First-principles data

Q: What does MACE-MPA-0 (machine-learned potential) give for a Si dopant on a P site (Si_P) (site 4 of 6) in Al2GaP3 [#6] (1 of 12 replaced)?
A: The substitution energy E_sub is 1.4 eV.

Task: estimate the MS0 result for a Pd dopant on a Rh site (Pd_Rh) in RhScLiSb [#216] (1 of 8 replaced) (remark: doubtful: it includes the strain energy of another functional's geometry).
Answer: substitution energy E_sub 1.0 eV

Q: What does PET-MAD-S 1.6 (machine-learned potential) give for an Au dopant on an Ir site (Au_Ir) (site 2 of 5) in Ir12VHf3 [#123] (1 of 24 replaced)?
A: The substitution energy E_sub is 1.2 eV.

Task: estimate the SCAN+rVV10 result for P substituting for Se in WMoS3Se [P-3m1] (1 in 6) (remark: doubtful: it includes the strain energy of another functional's geometry).
Answer: substitution energy E_sub 1.3 eV

Q: What does DFT (PBEsol) give for a P dopant on a S site (P_S) (site 1 of 2) in Zn2STe [#160] (1 of 8 replaced)?
A: The substitution energy E_sub is 1.4 eV.

Q: What does r2SCAN+rVV10 give for a Hg dopant on a Cd site (Hg_Cd) in MnCd2SbO6 [#12] (1 of 8 replaced) (remark: not the ground state)?
A: The substitution energy E_sub is 2.0 eV.

Task: estimate the DFT (r2SCAN) result for a Cl dopant on an O site (Cl_O) in inverse spinel Fe3O4 (1 of 16 replaced).
Answer: substitution energy E_sub 2.1 eV

Q: What does DFT (r2SCAN) give for a Cr dopant on a Nb site (Cr_Nb) in NbTa2VC4 [#166] (1 of 4 replaced) (remark: doubtful: the cells may be in different spin or electronic states, so their differences needn't come from the stated change)?
A: The substitution energy E_sub is 1.4 eV.

Task: estimate the WC result for a Te dopant on a Se site (Te_Se) (3-fold site) in Chevrel-phase Mo3Se4 (1 of 16 replaced) (remark: doubtful: it includes the strain energy of another functional's geometry).
Answer: substitution energy E_sub 0.5 eV

Task: estimate the hybrid DFT (HSE06) result for a Pb dopant on a Ga site (Pb_Ga) (next to 1 As and 3 Sb) in Ga2In5AsSb6 [#8] (1 of 6 replaced) (remark: doubtful: it includes the strain energy of another functional's geometry).
Answer: substitution energy E_sub 1.0 eV

Task: estimate the PET-OMat-S (machine-learned potential) result for Ni substituting for Au (14-fold site) in Mg2Au3Ag3 [Immm] (1 in 12).
Answer: substitution energy E_sub 0.9 eV

Task: estimate the SOGGA result for a Cr dopant on a Pt site (Cr_Pt) in fluorite-type Al2Pt [#225] (1 of 8 replaced) (remark: doubtful: it includes the strain energy of another functional's geometry).
Answer: substitution energy E_sub 4.6 eV

Q: What does OFR2 give for Hf substituting for Ca in CaLaIr [Pnma] (1 in 8) (remark: doubtful: it includes the strain energy of another functional's geometry)?
A: The substitution energy E_sub is 0.5 eV.

Task: estimate the DFT (r2SCAN) result for a S dopant on an O site (S_O) in SrB2MnO6 [#148] (1 of 24 replaced).
Answer: substitution energy E_sub 3.9 eV

Q: What does DFT (PBEsol) give for a Ge dopant on a Sb site (Ge_Sb) (4-fold site) in AgPdBaSb2 [#67] (1 of 12 replaced)?
A: The substitution energy E_sub is 0.3 eV.

Task: estimate the DFT (r2SCAN) result for a Ga dopant on a Zn site (Ga_Zn) (site 1 of 2) in Zn4CdMgO6 [#143] (1 of 12 replaced).
Answer: substitution energy E_sub -0.3 eV

Task: estimate the DFT (r2SCAN) result for a Sn dopant on an Al site (Sn_Al) (5-fold site) in Al3ZnBa [#107] (1 of 15 replaced).
Answer: substitution energy E_sub -0.4 eV

Task: estimate the DFT (PBEsol) result for a Sb dopant on a Se site (Sb_Se) (site 2 of 2) in Zn8S3Se2Te3 [#6] (1 of 4 replaced).
Answer: substitution energy E_sub 1.9 eV

Q: What does DFT (r2SCAN) give for a Pt dopant on a Ni site (Pt_Ni) (site 1 of 2) in IrNi2MgO6 [#146] (1 of 8 replaced) (remark: doubtful: the cells may be in different spin or electronic states, so their differences needn't come from the stated change)?
A: The substitution energy E_sub is 2.3 eV.

Task: estimate the DFT (PBEsol) result for an Al dopant on a Zn site (Al_Zn) in ZnCuAgY3Mg3 [#143] (1 of 6 replaced).
Answer: substitution energy E_sub -0.1 eV

Task: estimate the r2SCAN+D3(BJ) result for a C dopant on an As site (C_As) (next to 2 Al and 2 Ga) in Al3Ga5As2Sb6 [#6] (1 of 4 replaced) (remark: doubtful: it includes the strain energy of another functional's geometry).
Answer: substitution energy E_sub 2.7 eV

Task: estimate the optB88-vdW result for a Sb dopant on a Hg site (Sb_Hg) (next to 1 Se and 3 Te) in Hg2Cd4Se3Te3 [#156] (1 of 6 replaced) (remark: doubtful: it includes the strain energy of another functional's geometry).
Answer: substitution energy E_sub 1.7 eV

Q: What does DFT (PBEsol) give for a Mn dopant on a Ge site (Mn_Ge) in β-MoGe2 (1 of 18 replaced)?
A: The substitution energy E_sub is 1.3 eV.

Task: estimate the DFT (PBEsol) result for a Ti dopant on a Nb site (Ti_Nb) in Al3PdNb2 [#194] (1 of 12 replaced).
Answer: substitution energy E_sub 0.1 eV